1. glassy InGaZnO4, O atom (bonded to 2 In and 1 Ga; 3.69 Å from the defect) at interstitial H (charge +1; as a hydroxyl; nearest metals Ga at 2.5 Å, Zn at 2.5 Å, Zn at 2.7 Å, Ga at 2.7 Å and Ga at 2.8 Å): HSE06 on r2SCAN geometries (remark: such values missed their lab check; a learned potential made the glass; includes a lasting rearrangement of the glass) oxygen-17 quadrupolar coupling C_Q 4.22 MHz
2. amorphous multicomponent oxide with In, Ga and Zn cations in a mole ratio of 4:2:3, O atom (bonded to 3 In and 1 Zn; 3.24 Å from the defect) at interstitial H (charge +1; as a hydroxyl; nearest metals Zn at 2.3 Å, In at 2.4 Å, Ga at 2.5 Å, Zn at 2.7 Å and In at 3.0 Å): LAK on r2SCAN geometries (remark: such values missed their lab check; a learned potential made the glass; includes a lasting rearrangement of the glass) oxygen-17 quadrupolar coupling C_Q 2.48 MHz
3. amorphous In-Ga-O with In:Ga = 1:1, O atom (bonded to 2 In and 2 Ga; 3.82 Å from the defect) at an O vacancy holding one H (charge +1; as H on metal; the missing O was bonded to 1 In and 2 Ga; nearest metals Ga at 1.8 Å, Ga at 2.2 Å, In at 2.5 Å, Ga at 2.8 Å and In at 3.6 Å): HSE06 on r2SCAN geometries (remark: such values missed their lab check; a learned potential made the glass) oxygen-17 quadrupolar coupling C_Q 2.34 MHz
4. amorphous multicomponent oxide with In, Ga and Zn cations in a mole ratio of 1:1:2, O atom (bonded to 2 Ga and 1 Zn at 1.79 to 1.94 Å), undefected host, quenched structure no. 1: r2SCAN (remark: such values missed their lab check; a learned potential made the glass) oxygen-17 quadrupolar coupling C_Q 4.39 MHz, quadrupolar asymmetry 0.45
5. amorphous multicomponent oxide with In, Ga and Zn cations in a mole ratio of 1:3:6, O atom (bonded to 4 Zn; 2.90 Å from the defect) at an O vacancy (charge 0; the missing O was bonded to 2 Ga and 1 Zn; nearest metals Ga at 1.3 Å, Ga at 1.3 Å, Zn at 3.0 Å, Zn at 3.0 Å and Zn at 3.5 Å): HSE06 on r2SCAN geometries (remark: such values missed their lab check; a learned potential made the glass; includes a lasting rearrangement of the glass; the sign means little, as η is near 1) oxygen-17 quadrupolar coupling C_Q -3.52 MHz
6. amorphous multicomponent oxide with In, Ga and Zn cations in a mole ratio of 1:3:2, O atom (bonded to 1 Ga and 3 Zn; 3.62 Å from the defect) at an O vacancy holding one H (charge -1; as H on metal; the missing O was bonded to 1 In, 1 Ga and 2 Zn; nearest metals Ga at 1.5 Å, Zn at 1.9 Å, Zn at 2.6 Å, In at 2.7 Å and Ga at 3.6 Å): HSE06 on r2SCAN geometries (remark: such values missed their lab check; a learned potential made the glass; it may ionize in a larger cell; metals trap two of the electrons, and in HSE06 such forms are almost never as stable as charge +1; the sign means little, as η is near 1) oxygen-17 quadrupolar coupling C_Q -2.13 MHz
7. amorphous In-Ga-Zn oxide (In:Ga:Zn = 1:1:4), O atom (bonded to 1 In and 3 Zn; 3.62 Å from the defect) at an O vacancy (charge 0; the missing O was bonded to 1 Ga and 3 Zn; nearest metals Zn at 1.5 Å, Ga at 1.6 Å, Zn at 2.2 Å, Zn at 2.6 Å and Zn at 2.8 Å): HSE06 on r2SCAN geometries (remark: such values missed their lab check; a learned potential made the glass; includes a lasting rearrangement of the glass) oxygen-17 quadrupolar coupling C_Q -1.99 MHz
8. amorphous multicomponent oxide with In, Ga and Zn cations in a mole ratio of 10:1:1, O atom (bonded to 4 In; 3.27 Å from the defect) at interstitial H (charge +1; as a hydroxyl; nearest metals Ga at 2.4 Å, In at 2.6 Å, In at 2.9 Å, In at 3.1 Å and In at 3.3 Å): HSE06 on r2SCAN geometries (remark: such values missed their lab check; a learned potential made the glass; includes a lasting rearrangement of the glass; the sign means little, as η is near 1) oxygen-17 quadrupolar coupling C_Q -1.25 MHz
9. amorphous Ga-Zn-O with Ga:Zn = 1:5, O atom (bonded to 1 Ga and 2 Zn; 2.34 Å from the defect) at an O vacancy holding two H (charge +2; as one H on metal and a hydroxyl; the missing O was bonded to 2 Ga and 1 Zn; nearest metals Ga at 1.4 Å, Zn at 1.9 Å, Ga at 2.3 Å, Zn at 3.6 Å and Zn at 3.6 Å): r2SCAN (remark: such values missed their lab check; a learned potential made the glass; includes a lasting rearrangement of the glass) oxygen-17 quadrupolar coupling C_Q -4.11 MHz, quadrupolar asymmetry 0.61
10. amorphous In-Ga-O with In:Ga = 1:2, O atom (bonded to 3 Ga; 2.86 Å from the defect) at interstitial H (charge +1; as a hydroxyl; nearest metals Ga at 2.5 Å, Ga at 2.5 Å, Ga at 2.7 Å, Ga at 3.3 Å and Ga at 3.5 Å): r2SCAN (remark: such values missed their lab check; a learned potential made the glass) oxygen-17 quadrupolar coupling C_Q 5.22 MHz, quadrupolar asymmetry 0.78
11. amorphous Ga-Zn-O with Ga:Zn = 5:1, O atom (bonded to 3 Ga; 2.92 Å from the defect) at an O vacancy holding one H (charge +1; as H on metal; the missing O was bonded to 3 Ga; nearest metals Ga at 1.8 Å, Ga at 2.2 Å, Ga at 2.4 Å, Ga at 3.3 Å and Ga at 3.5 Å): LAK on r2SCAN geometries (remark: such values missed their lab check; a learned potential made the glass) oxygen-17 quadrupolar coupling C_Q 4.73 MHz
12. amorphous In-Ga-O with In:Ga = 2:1, O atom (bonded to 2 In and 1 Ga; 2.77 Å from the defect) at an O vacancy holding one H (charge +1; as H on metal; the missing O was bonded to 2 In and 1 Ga; nearest metals Ga at 1.9 Å, In at 2.0 Å, In at 2.1 Å, Ga at 3.4 Å and In at 3.6 Å): HSE06 on r2SCAN geometries (remark: such values missed their lab check; a learned potential made the glass) oxygen-17 quadrupolar coupling C_Q 5.73 MHz
13. amorphous multicomponent oxide with In, Ga and Zn cations in a mole ratio of 1:4:1, O atom (bonded to 2 In and 1 Ga at 1.93 to 2.27 Å), undefected host, quenched structure no. 2: r2SCAN with semicore states (remark: such values missed their lab check; a learned potential made the glass) oxygen-17 quadrupolar coupling C_Q 4.71 MHz
14. amorphous Ga-Zn-O with Ga:Zn = 1:2, O atom (bonded to 1 Ga and 3 Zn; 3.17 Å from the defect) at interstitial H (charge +1; as a hydroxyl; nearest metals Ga at 2.4 Å, Zn at 2.5 Å, Zn at 2.5 Å, Zn at 2.6 Å and Zn at 2.8 Å): LAK on r2SCAN geometries (remark: such values missed their lab check; a learned potential made the glass; includes a lasting rearrangement of the glass) oxygen-17 quadrupolar coupling C_Q 1.52 MHz
15. amorphous In-Ga-Zn oxide (In:Ga:Zn = 2:1:3), O atom (bonded to 1 In and 3 Zn at 1.93 to 2.11 Å), defect-free, quenched sample 2: r2SCAN with semicore states (remark: such values missed their lab check; a learned potential made the glass) oxygen-17 quadrupolar coupling C_Q -2.94 MHz
16. glassy Ga2O3, O atom (bonded to 3 Ga; 2.90 Å from the defect) at an O vacancy holding one H (charge -1; as H on metal; the missing O was bonded to 3 Ga; nearest metals Ga at 1.6 Å, Ga at 1.9 Å, Ga at 2.4 Å, Ga at 3.2 Å and Ga at 3.5 Å): HSE06 on r2SCAN geometries (remark: such values missed their lab check; a learned potential made the glass; metals trap two of the electrons, and in HSE06 such forms are almost never as stable as charge +1) oxygen-17 quadrupolar coupling C_Q 3.89 MHz
17. amorphous In-Zn oxide (In:Zn = 1:3), O atom (bonded to 1 In and 3 Zn; 2.78 Å from the defect) at an O vacancy (charge +2; the missing O was bonded to 1 In and 3 Zn; nearest metals Zn at 2.1 Å, In at 2.2 Å, Zn at 2.3 Å, Zn at 2.4 Å and In at 3.4 Å): LAK on r2SCAN geometries (remark: such values missed their lab check; a learned potential made the glass; includes a lasting rearrangement of the glass) oxygen-17 quadrupolar coupling C_Q -2.00 MHz
18. amorphous In-Zn-O with In:Zn = 1:2, O atom (bonded to 2 In and 1 Zn; to 2 In and 2 Zn without the defect; 3.46 Å from the defect) at an O vacancy holding one H (charge +1; as H on metal; the missing O was bonded to 1 In and 2 Zn; nearest metals Zn at 1.9 Å, In at 2.0 Å, Zn at 2.0 Å, In at 3.2 Å and Zn at 3.3 Å): HSE06 on r2SCAN geometries (remark: such values missed their lab check; a learned potential made the glass) oxygen-17 quadrupolar coupling C_Q 5.71 MHz
19. amorphous In-Zn-O with In:Zn = 5:1, O atom (bonded to 4 In; 3.07 Å from the defect) at interstitial H (charge +1; as a hydroxyl; nearest metals In at 2.5 Å, In at 2.7 Å, In at 2.8 Å, In at 2.8 Å and In at 2.9 Å): LAK on r2SCAN geometries (remark: such values missed their lab check; a learned potential made the glass) oxygen-17 quadrupolar coupling C_Q -2.15 MHz
20. amorphous In-Ga-Zn oxide (In:Ga:Zn = 2:2:1), O atom (bonded to 2 In and 2 Ga; 3.96 Å from the defect) at interstitial H (charge -1; as H on metal; nearest metals Ga at 1.7 Å, Zn at 1.8 Å, Zn at 2.7 Å, Ga at 3.0 Å and Ga at 3.1 Å): r2SCAN (remark: such values missed their lab check; a learned potential made the glass; usually not the lowest form at this charge) oxygen-17 quadrupolar coupling C_Q -2.33 MHz, quadrupolar asymmetry 0.63
21. amorphous multicomponent oxide with In, Ga and Zn cations in a mole ratio of 3:1:2, O atom (bonded to 2 In and 1 Zn; to 2 In and 2 Zn without the defect; 3.07 Å from the defect) at an O vacancy holding one H (charge +1; as H on metal; the missing O was bonded to 3 In and 1 Zn; nearest metals Zn at 1.7 Å, In at 2.2 Å, In at 2.5 Å, In at 2.6 Å and In at 3.4 Å): r2SCAN (remark: such values missed their lab check; a learned potential made the glass; includes a lasting rearrangement of the glass) oxygen-17 quadrupolar coupling C_Q 4.84 MHz, quadrupolar asymmetry 0.21